Calculations on ordered In<sub>0.5</sub>Ga<sub>0.5</sub>N (Pmn2<sub>1</sub>) with PET-OMat-S (machine-learned potential) yield an energy of formation of -0.20 eV per atom.
Calculations on Al<sub>5</sub>Co<sub>2</sub> (C2/m) with r2SCAN (remark: doubtful: it includes the strain energy of another functional's geometry) yield an energy of formation of -0.28 eV per atom. Experiment gives Al5Co2 (hexagonal, P63/mmc) a formation enthalpy of -70 kcal/mol.
Calculations on PdAg<sub>2</sub>O<sub>2</sub> (Immm) with PBEsol (remark: doubtful: it includes the strain energy of another functional's geometry) yield an energy of formation of -0.27 eV per atom.
Calculations on Al3As2Sb (Imm2) with LDA (remark: doubtful: it includes the strain energy of another functional's geometry) yield an energy of formation of -0.34 eV per atom.
With SevenNet-0 (machine-learned potential), we obtain for TaSi3C4 (P3m1) an energy of formation of -0.21 eV per atom.
With revPBE+D3, we obtain for Cd5S3Se2 (R3m) (remark: doubtful: it includes the strain energy of another functional's geometry) an energy of formation of -0.68 eV per atom.
Calculations on VAlC<sub>2</sub> (R3m) with r2SCAN (remark: doubtful: it includes the strain energy of another functional's geometry) yield an energy of formation of -0.02 eV per atom.
With MACE-MPA-0 (machine-learned potential), we obtain for Nb<sub>2</sub>ScYO<sub>8</sub> (P2) an energy of formation of -3.21 eV per atom.
With PBEsol, we obtain for LiZr (P4/nmm) an energy of formation of 0.09 eV per atom.
Calculations on an isolated sheet of Pt<sub>2</sub>SSe<sub>2</sub>Te (P3m1) (number of layers: 1) with PBE+D3(BJ) yield an energy of formation of -0.26 eV per atom.
With AM05, we obtain for CsH2PO4 (P21/m) an energy of formation of -1.91 eV per atom. In experiments on it, the formation enthalpy is -374 kcal/mol (298 K).
With PBE, we obtain for In2GaAs3 (Imm2) (remark: doubtful: it includes the strain energy of another functional's geometry) an energy of formation of -0.25 eV per atom.